amorphous SiO₂ with a surface OH density of 4.1 nm⁻², reaction O-H* + O-SnMe(NMe2)2* → (O)2SnMe(NMe2)* + HNMe2 (later ligand exchange; following O-H* + SnMe(NMe2)3 → O-SnMe(NMe2)2* + HNMe2; the grafted Sn is bonded to one O of the surface), calculated in a cell of 1.45 square nanometers
functional: rev-vdW-DF2//r2SCAN+rVV10
remark: r2SCAN+rVV10 missed its lab check on barriers; a higher saddle may lie on the way; one patch of a glass that a learned potential made
energy barrier: 0.42 eV
ΔE‡_rev (adsorbed products → TS): 0.76 eV
maximum rise in energy from any state to a later one on the full reaction and desorption profile: 0.96 eV

Si(111) capped by a monolayer of Br, one on each topmost Si, etch step (*Si)3SiBr + Cl(g) → Si-Cl-Si, with the radical bridging the two atoms whose bond has parted (Cl• breaking the Si-Si back bond), simulation cell with a 1.15 nm² cross-section parallel to the surface
functional: RPBE//r2SCAN+rVV10
remark: r2SCAN+rVV10 missed its lab check on barriers; a higher saddle may lie on the way; a lower path may exist; any barrier to the etchant's arrival is left out; semilocal DFT tends to lower or remove radicals' barriers; the gas has taken charge in one state, which semilocal DFT tends to put too low; the saddle covers only a later part of the step
activation energy from the adsorbed state: 1.63 eV

Ge(110) capped by a monolayer of F, one on each topmost Ge, etch step F(g) → F (on the site's own Ge), with the surface's Ge-Ge parted (the first reaction of F• near the Ge-Ge back bond of (*Ge)(*GeF)GeF2; once the site has reacted with 1 F2), simulation cell with a 1.36 nm² cross-section parallel to the surface
functional: r2SCAN+rVV10
remark: this method missed its lab check on barriers; another bond may react more easily; no saddle was found; semilocal DFT tends to lower or remove radicals' barriers
barrier height measured from the initial state of the reaction path: 0.00 eV